{"compound": "LaAgP4O12", "space_group": "P21/c", "method": "HSE06 hybrid DFT", "computed minimum direct energy gap [eV]": 5.77, "computed E_g^SOC [eV]": 5.70}
{"compound": "Cs2PdSe2", "space_group": "Immm", "method": "r2SCAN+rVV10", "computed minimum direct energy gap [eV]": 1.53}
{"compound": "NiTeO4", "space_group": "Imma", "method": "HSE06 hybrid DFT", "computed minimum direct energy gap [eV]": 2.82, "computed E_g^SOC [eV]": 2.82}
{"compound": "LiTl4F5", "space_group": "I4/m", "method": "HSE06 hybrid DFT", "computed minimum direct energy gap [eV]": 3.26, "computed E_g^SOC [eV]": 3.14, "computed direct gap E_g,dir with spin-orbit coupling included [eV]": 3.14}
{"compound": "magnesium telluromolybdate (MgMoTeO6)", "space_group": "P2_12_12", "method": "HSE06 hybrid DFT", "computed minimum direct energy gap [eV]": 4.28, "computed E_g^SOC [eV]": 4.16, "computed direct gap E_g,dir with spin-orbit coupling included [eV]": 4.25}
{"compound": "LiAgHgCl4", "space_group": "Imma", "method": "HSE06 hybrid DFT", "computed minimum direct energy gap [eV]": 2.47, "computed E_g^SOC [eV]": 2.44, "computed direct gap E_g,dir with spin-orbit coupling included [eV]": 2.44}
{"compound": "Mg3Nb6O11", "space_group": "P-3m1", "method": "GW (G0W0@r2SCAN)", "computed minimum direct energy gap [eV]": 1.66, "Z(VBM)": 0.75, "QP renormalization factor Z_CBM": 0.75, "computed E_g^SOC [eV]": 1.18, "computed direct gap E_g,dir with spin-orbit coupling included [eV]": 1.66}
{"compound": "Tl4BiCl7", "space_group": "C2/m", "method": "HSE06 hybrid DFT", "computed minimum direct energy gap [eV]": 2.51, "computed E_g^SOC [eV]": 1.94, "computed direct gap E_g,dir with spin-orbit coupling included [eV]": 1.98}
{"compound": "SrIrTeO6", "space_group": "P312", "method": "HSE06 hybrid DFT", "computed minimum direct energy gap [eV]": 1.79}
{"compound": "Ca2NpS4", "space_group": "Pbam", "method": "HSE06 hybrid DFT", "computed minimum direct energy gap [eV]": 2.46}
{"compound": "NaAl(SeO4)2", "space_group": "C2/m", "method": "HSE06 hybrid DFT", "computed minimum direct energy gap [eV]": 5.60, "computed E_g^SOC [eV]": 5.35}
{"compound": "strontium molybdate(IV) (SrMoO3)", "space_group": "P-1", "method": "HSE06 hybrid DFT", "computed minimum direct energy gap [eV]": 1.25}
{"compound": "BaWS4", "space_group": "P21/c", "method": "r2SCAN+rVV10", "computed minimum direct energy gap [eV]": 2.01, "computed E_g^SOC [eV]": 2.00}
{"compound": "LiYUSe4", "space_group": "Imma", "method": "HSE06 hybrid DFT", "computed minimum direct energy gap [eV]": 2.30}
{"compound": "C9H6AuClN3PS3", "space_group": "P-1", "method": "HSE06 hybrid DFT", "computed minimum direct energy gap [eV]": 4.05, "computed E_g^SOC [eV]": 3.99, "computed direct gap E_g,dir with spin-orbit coupling included [eV]": 4.01}
{"compound": "BaCuH3", "space_group": "Cmc2_1", "method": "r2SCAN meta-GGA", "computed minimum direct energy gap [eV]": 1.78}